Computed values

According to r2SCAN, the (001) surface of Pt2Ge3 [Pnma] has a work function Φ of 4.65 eV.
At the r2SCAN level, ThPdAl [No. 189] shows an E_form of -0.83 eV/atom.
At the r2SCAN level, a (1 0 2) slab of LaAsTe [No. 62] shows a surface formation energy of 0.69 J m-2.
According to r2SCAN+rVV10, La2Te5 [No. 63] has a theoretical density of 6.77 g/cm³, a formation energy ΔEcp relative to the most competing phases of 0 meV atom⁻¹, a cohesive energy per atom of 4.42 eV/atom and a total DOS at the Fermi energy of 0.18 per eV per atom.
At the r2SCAN level, a (1 1 2) slab of ZrCoGe [No. 62] shows a work function Φ of 4.13 eV.
At the r2SCAN level, PbIn4Te7 [Pmn21] shows a theoretical density of 5.47 g/cm³, a formation energy ΔEcp relative to the most competing phases of 18 meV atom⁻¹ and a cohesive energy per atom of 2.81 eV/atom.
According to r2SCAN, Sc3InN2 [No. 194] has a lowest energy change on exchanging the positions of two dissimilar atoms of 4.06 eV.
According to r2SCAN+rVV10, Ga2SeS [R3m] has a theoretical density of 4.52 g/cm³, a formation energy ΔEcp relative to the most competing phases of 11 meV atom⁻¹ and a cohesive energy per atom of 3.66 eV/atom.